Simulation summary

cadmium tin oxide CdSnO2 [No. 129], at 1.5 GPa / HSE06@PBE / calculated direct band gap: 1.690 eV
Ga4B3P7 [Cm] / HSE06@PBE / calculated direct band gap: 1.479 eV